DFT results

## nitrided SiO2 on the polar faces of 4H-SiC, C atom (bonded to 4 Si at 1.87 to 1.90 Å; 2.4 Å from the defect's centre; 3.3 Å into the 4H-SiC from the interface at the C face (000-1) of 4H-SiC) at interstitial H (charge 0; spin moment 1 μB; 2.1 Å into the 4H-SiC from the interface at the C face (000-1) of 4H-SiC) in a stack
PBEsol ΔSCF on HSE06 geometries results
remark: atoms' shifts narrowly missed their lab check; one small model of the interface
initial-state part of the C 1s shift (relative to the mean line inside the 4H-SiC without the defect): 0.05 eV
final-state (screening) part of the C 1s shift (relative to the mean line inside the 4H-SiC without the defect): 0.01 eV

## Si0.5Ge0.5(100), with OH on each dimer's Si and H on its Ge, on alternate sides of the row, C atom (in C5H2F6O2; bonded to O and 2 C) of reacted hexafluoroacetylacetone (enol) (inserted into a surface Ge-Si bond), coverage 0.82 per nm²
r2SCAN ΔSCF on r2SCAN+rVV10 geometries results
remark: not checked against measurements; one random arrangement of the alloy; other products may be lower
initial-state part of the C 1s shift (relative to C bonded to O and 2 C in gaseous Hhfac, 1.31, 1.36 and 1.52 Å from its heavy neighbours): -1.64 eV

## (0001)-oriented hexagonal La$_{2}$O$_{3}$ with a hydroxylated surface carrying 10.0 OH sites per nm², C atom (bonded to H and 2 C, and to La of the surface) of intact adsorbed acetylacetone (enol), coverage = 0.83/nm2
r2SCAN ΔSCF on r2SCAN+rVV10 geometries results
remark: not checked against measurements; one of several forms of this termination; the surface is metastable, as it has a lower form; at best metastable, as a reacted form is lower; a bond of the surface opens
initial-state part of the C 1s shift (relative to C bonded to H and 2 C in gaseous Hacac): -1.35 eV

## TiN(111), with a full layer of NH in the places of the next N, C atom (in C2H6In; bonded to 3 H and In; one of 2 alike) of the adsorbed product of the step N-H* + InMe3 → N-InMe2* + CH4, coverage 1.08 per nm²
r2SCAN ΔSCF on r2SCAN+rVV10 geometries results
remark: not checked against measurements; an idealized termination; the product may have lower forms
initial-state part of the C 1s shift (relative to C bonded to 3 H and In in gaseous InMe3, after adding the adsorbate-free surface's work function): -0.72 eV